Al on As's site in As2Se3 (P-1) (site 2i at 0.39 0.69 0.67, in the growth that favours it most) was studied in r²SCAN+rVV10 with HSE06 band edges (remark: further charges may be stable), where its midgap formation energy equals 1.41 eV. The neutral silver vacancy (V_{Ag}) in Ag2SnTeS2 (#44) (at the Ag-rich extreme) was studied in r²SCAN+rVV10, where its E_f equals 0.62 eV. a LuCoC(103) slab (#131) (top layer half a layer of Co, then Lu, CoC1.5 (out of CoC2) and Lu) was studied in r2SCAN, where its work function Φ equals 3.65 eV. The neutral aluminum vacancy (V_{Al}) in Ca5Al6O14 (#36) (Wyckoff position 4a at (0, 0.2, 0.3), Al-rich limit) was studied in r2SCAN, where its unrelaxed formation energy E_f equals 13.44 eV and its total moment difference (final − initial) equals 1 Bohr magnetons. Within r2SCAN, a dilute Sb solute in Ru2Si (#62) (remark: it replaces Si) is found to have an E_sol at the solubility limit of 1.12 eV and a volume change ΔV of 8.4 Å³ per solute atom. Within r²SCAN+rVV10 with HSE06 band edges, antisite tellurium on the indium sublattice (Te_{In}) in BiInTe2 (#160) (in the growth limit that most favours this defect) (remark: further charges may be stable; The perfect crystal gains by a distortion that a defect or a carrier set off in another calculation, so it is probably unstable at 0 K, and these numbers are for the undistorted form) is found to have a midgap formation energy of 0.87 eV. Within r²SCAN+rVV10 with HSE06 band edges, a bismuth-for-lead substitution (Bi_{Pb}) in PbIBr (#62) (in the growth limit that most favours this defect) (remark: further charges may be stable) is found to have a ΔEf(q = +1) with the Fermi energy at the VBM of -0.52 eV, a ΔEf(q = 0) with the Fermi energy at the VBM of 1.89 eV, a ΔEf(q = -1) with the Fermi energy at the VBM of 4.22 eV, a ΔEf(q = -2) with the Fermi energy at the VBM of 7.11 eV and a ΔEf(q = -3) with the Fermi energy at the VBM of 9.61 eV. an ordered CdTe0.5Se0.5(112) slab (#115) (top layer Cd, then CdTeSe, from the bulk band edges) was studied in r²SCAN+rVV10, where its ionization potential (IP) equals 5.65 eV. a Li2TaO3(001) slab (#71) (top layer Li, then O) was studied in r2SCAN, where its surface energy γ equals 1.05 J m-2. The ruthenium vacancy (V_{Ru}) in half-Heusler NbRuSb (in the growth limit that most favours this defect) was studied in r²SCAN with HSE06 band edges, where its midgap formation energy equals 1.81 eV. Within r²SCAN on a learned potential's paths, beryllium vacancy migration in wurtzite BeO (#186) (ion charge: 2, path: the easiest) is found to have a diffusion energy barrier of 1.39 eV. Within r²SCAN with HSE06 band edges, a germanium-for-phosphorus substitution (Ge_{P}) in LaAs2P3 (#11) (4f site at (0.38, 0.59, 0.02), at the chemical potential limit giving the lowest defect formation energy) is found to have a ΔEf(q = 0) with the Fermi energy at the VBM of 0.22 eV and a ΔEf(q = -1) with the Fermi energy at the VBM of 0.24 eV. an ordered SrZr0.25Ti0.75O3(001) slab (#123) (top layer SrO, then TiO2, SrO, TiO2, SrO and ZrO2, from the bulk band edges) was studied in HSE06, where its electron affinity equals 1.16 eV. a Ti4SiC2(001) slab (#63) (top layer TiSi, then Ti) was studied in r2SCAN, where its work function Φ equals 4.06 eV. a Fe3Co(110) slab (#123) (top layer half a layer of FeCo, then 2 Fe) was studied in r2SCAN, where its Δz of surface Fe (positive away from the slab center) equals -0.02 Å and its Δz of surface Co (positive away from the slab center) equals -0.10 Å. A dilute Si solute in Mn2CoSn (Imm2) was studied in r2SCAN (remark: it replaces Sn), where its E_sol at the solubility limit equals 0.38 eV and its volume change ΔV equals -10.5 Å³ per solute atom.